With r²SCAN, we obtain for GaAl3As2Sb2 [P3m1] (+1.12% shear strain between [0001] and [11-20]) an E_strained − E_unstrained of 0.302 meV per atom and a τ of 0.331 GPa.
Calculations on trigonal PtZrHfS₆ [#156] (+0.75% biaxial strain in the (0001) plane) with r²SCAN+D3(BJ) yield an E_strained − E_unstrained of 1.417 meV per atom and an average in-plane stress (tensile positive) of 1.416 GPa.
With r²SCAN, we obtain for Sr2AlNbO6 [Fm-3m] (+1% biaxial strain in the (110) plane) an E_strained − E_unstrained of 2.793 meV per atom and an average in-plane stress (tensile positive) of 3.726 GPa.
With Hartree-Fock+SOC, we obtain for orthorhombic RhLiF₄ [#65] (+1.2% uniaxial strain along [010]) an E_strained − E_unstrained of 0.150 meV per atom and a stress along the uniaxial loading direction (positive for tension) of 0.338 GPa.
With PET-OMAD-S (machine-learned potential), we obtain for beta-PbO₂ [#136] (-2.4% biaxial strain in the (100) plane) an E_strained − E_unstrained of 7.427 meV per atom and an average in-plane stress (tensile positive) of -3.758 GPa.
With PET-OMat-S (machine-learned potential), we obtain for trigonal GaCu₂ScO₄ [#164] (+2.25% biaxial strain in the (0001) plane) an E_strained − E_unstrained of 8.280 meV per atom and an average in-plane stress (tensile positive) of 4.627 GPa.
Calculations on orthorhombic ZnBaTe₂O₇ [#40] (-3% biaxial strain in the (001) plane, other dimensions held) with GGA-PBEsol yield an E_strained − E_unstrained of 17.97 meV per atom and an average in-plane stress (tensile positive) of -7.286 GPa.
With PET-MAD-S 1.6 (machine-learned potential), we obtain for tetragonal CuLiAuPSe₄ [#82] (+1.5% uniaxial strain along [001]) an E_strained − E_unstrained of 0.507 meV per atom and a stress along the uniaxial loading direction (positive for tension) of 0.495 GPa.
With MACE-MPA-0 (machine-learned potential), we obtain for tetragonal ZnCuY₂As₂O₂ [#115] (+2.4% biaxial strain in the (110) plane) an E_strained − E_unstrained of 8.858 meV per atom and an average in-plane stress (tensile positive) of 3.444 GPa.
Calculations on rhombohedral TlAsF₆ [#148] (+1.5% biaxial strain in the (11-20) plane) with GGA-PBEsol yield an E_strained − E_unstrained of 0.611 meV per atom and an average in-plane stress (tensile positive) of 0.391 GPa.
With SevenNet-l3i5 (machine-learned potential), we obtain for ceria (CeO₂) [#225] (-4.5% biaxial strain in the (110) plane) an E_strained − E_unstrained of 47.84 meV per atom and an average in-plane stress (tensile positive) of -13.08 GPa.
With GGA-PBEsol, we obtain for rhombohedral AlZnAsS [#160] (-3.6% biaxial strain in the (0001) plane) an E_strained − E_unstrained of 28.92 meV per atom and an average in-plane stress (tensile positive) of -6.159 GPa.
Calculations on wurtzite InP (+3% shear strain between [11-20] and [0001]) with PET-OMAD-S (machine-learned potential) yield an E_strained − E_unstrained of 1.941 meV per atom and a τ of 0.803 GPa.
With PET-MAD-S 1.6 (machine-learned potential), we obtain for orthorhombic ordered Mg₀.₂₅Zn₀.₇₅O [#65] (-0.8% uniaxial strain along [100]) an E_strained − E_unstrained of 0.436 meV per atom and a stress along the uniaxial loading direction (positive for tension) of -1.836 GPa.
With Tersoff (force field), we obtain for zincite (ZnO) (-1.5% biaxial strain in the (10-10) plane) an E_strained − E_unstrained of 2.906 meV per atom and an average in-plane stress (tensile positive) of -2.422 GPa.
Calculations on Pb3SnSe4 [R-3m] (-1% biaxial strain in the (0001) plane) with LDA yield an E_strained − E_unstrained of 1.469 meV per atom and an average in-plane stress (tensile positive) of -0.882 GPa.